Simulation summary

LAK on r²SCAN geometries run on amorphous In-Ga-Zn-O (In:Ga:Zn = 2:1:2), Ga atom (neighbours O at 1.85, 1.89 and 1.94 Å; H at 1.54 Å; nearest metal Ga at 2.99 Å; 1.54 Å from the defect) at an O vacancy holding one H (charge +1; as H on metal; the missing O was bonded to 1 In and 2 Ga; nearest metals Ga at 2.1 Å, Ga at 2.4 Å, In at 2.7 Å, Zn at 3.2 Å and Zn at 3.2 Å) (remark: such values missed their lab check; a learned potential made the glass; the sign means little, as η is near 1) finished: quadrupole coupling C_Q of ⁷¹Ga = -26.0 MHz, field-gradient asymmetry η = 0.94